Computed values

formula, space group, system, theory, remark, result
Fe3C-type Pt3Si, -, "silicon-site arsenic (AsSi), 1 in 8", r2SCAN, -, cell length a 5.684 Å; lattice constant b 7.580 Å; lattice constant c 5.567 Å; average distance from the dopant site to its 6 nearest neighbors 2.500 Å; ΔV_atom/V_atom 1.026 %
(10-10)-oriented trigonal Ta4W2Mo3 surface, "P-3m1, #164", 7.8 Å film, PBEsol, -, calculated band gap Eg 0.0 eV
Rh2Ga2Ge, C2/m, -, r2SCAN, -, "near-Fermi-level density of states (DOS, window half-width ≈ 0.4 eV) 0.470 states/eV per atom"
Ni6CuAl5, C2/m, "Fe substituting for Ni (next to 7 Al, 1 Cu and 6 Ni), 1 in 12", r2SCAN+rVV10, -, ΔE_sub 1.2 eV
monoclinic Hf6B3N2, "C2/m, #12", -, MS-B86bl, doubtful: it includes the strain energy of another functional's geometry, ΔHf -0.9 eV atom⁻¹
tetragonal VRh2Ga, "P4/mmm, #123", "neutral vanadium on the gallium site, 32-atom cell, from the pure elements", r2SCAN, -, energy of formation 0.7 eV
orthorhombic Au8Ag3Al2, "Cmmm, #65", "aluminum-site germanium (GeAl), 1 in 4", r2SCAN, -, "near-Fermi-level density of states (DOS, window half-width ≈ 0.4 eV) 0.303 states/eV per atom"
triclinic In6AsSb5, "P-1, #2", "antimony-site silicon (SiSb) (site 3 of 3), 1 in 10", PBEsol, -, ΔE_sub 0.9 eV
FeHfF6, Fm-3m, -, PBEsol+DMFT, -, largest screened d-shell local moment in the paramagnetic phase 3.916 μB; largest instantaneous d-shell moment m_inst 3.927 μB
(010)-oriented monoclinic In3BiTe surface, "P21/m, #11", 9.4 Å film, vdW-DF-cx, doubtful, E_vac − EF 3.7 eV
Mg3Sc3Rh2, P-62m, "neutral Sc vacancy, 24-atom cell, from the pure elements", PBEsol, -, energy of formation 2.8 eV
monoclinic Mo3WS4Se4, "Pm, #6", -, HSE06+D3, -, D_calc 6.686 g cm⁻³; nearest-neighbor distance averaged over all atoms 2.422 Å; cell length a 5.528 Å; lattice constant b 3.200 Å; lattice constant c 12.86 Å; interaxial angle β in the conventional cell 90.06 °
VSe2, R3m, -, LDA+SOC, -, "near-Fermi-level density of states (DOS, window half-width ≈ 0.2 eV) 0.719 states/eV per atom; highest spin moment of any atom 0.665 μB; maximum absolute site-resolved orbital moment m_orb 0.006 μB"
MgAgInSe3, Cm, "(010) surface, 6.4 Å film", optB88-vdW, -, conduction band minimum below the vacuum level 4.3 eV
(100)-oriented monoclinic Pb2Sn2SeTe3 surface, "C2/m, #12", 21.8 Å film, r2SCAN+rVV10+SOC, doubtful: it includes the strain energy of another functional's geometry, surface energy γ 0.5 J m-2
Mg2IrZn2, C2/c, "(001) surface, 9.9 Å film", PBEsol, -, "near-Fermi-level density of states (DOS, window half-width ≈ 0.2 eV) 0.341 states/eV per atom"